Within DFT (PBEsol), a neutral Ni vacancy in SrNiSi [P4/nmm] (24-atom cell) is found to have a N(E) within ~0.4 eV of EF of 0.621 states/eV per atom.
Within N12, La3Co3Sb [P63/m] is found to have a N(E) within ~0.4 eV of EF of 1.404 states/eV per atom, a spin polarisation near the Fermi level of -22.43 % and a maximum atom-resolved spin moment of 0.503 μB.
A substitutional palladium atom (12-fold site) in elemental chromium [Pm-3n] (1 in every 32 substituted) was studied in optB86b-vdW, where its N(E) within ~0.4 eV of EF equals 0.924 states/eV per atom.
Within DFT-LDA, a neutral tin interstitial in tin sesquiselenide [R-3m] (35-atom host supercell) is found to have a N(E) within ~0.4 eV of EF of 0.451 states/eV per atom.
Within rev-vdW-DF2, Pb substituting for Sn in Ta6CoSn2 [P31m] (1 in 6) is found to have a N(E) within ~0.4 eV of EF of 0.660 states/eV per atom.
Within DFT (r2SCAN), ZrW2Cr3N6 [P312] is found to have a N(E) within ~0.4 eV of EF of 0.377 states/eV per atom, a spin polarisation near the Fermi level of 47.68 % and a maximum atom-resolved spin moment of 2.225 μB.
Within hybrid DFT (HSE06), mercury substituting for aluminum in Pt2CuAl [P4/mmm] (1 in every 8 substituted) is found to have a N(E) within ~0.4 eV of EF of 0.182 states/eV per atom.
Antimony substituting for molybdenum in WMoS2Te2 [P21/m] (1 in every 4 substituted) was studied in SCAN, where its N(E) within ~0.4 eV of EF equals 0.347 states/eV per atom.
Antimony substituting for silicon in La2Cr2CSi2 [I4/mmm] (25% Sb doping) was studied in vdW-DF-cx, where its N(E) within ~0.4 eV of EF equals 0.955 states/eV per atom.
Silver substituting for platinum in Pt2Cu5Ge [Pbam] (1 in every 8 substituted) was studied in DFT (PBEsol), where its N(E) within ~0.4 eV of EF equals 0.335 states/eV per atom.
Within DFT (r2SCAN), V4AgTe8 [I-4m2] is found to have a N(E) within ~0.4 eV of EF of 0.485 states/eV per atom, a spin polarisation near the Fermi level of 35.48 % and a maximum atom-resolved spin moment of 1.934 μB.
Within DFT (PBEsol), Sr2Ir4SnSb3 [P-4m2] is found to have a N(E) within ~0.4 eV of EF of 0.547 states/eV per atom.
rubidium copper trifluoride [P4/mbm] was studied in HSE12s, where its N(E) within ~0.4 eV of EF equals 0.203 states/eV per atom.
Lead substituting for niobium in beta-niobium hemicarbide (1 in every 18 substituted) was studied in v2-sregTM, where its N(E) within ~0.4 eV of EF equals 0.475 states/eV per atom.
Co4InS8 [F-43m] was studied in DFT-LDA, where its N(E) within ~0.4 eV of EF equals 0.685 states/eV per atom.
Within rSCAN, Ta3Ir4Al [P4/mmm] is found to have a N(E) within ~0.4 eV of EF of 0.581 states/eV per atom.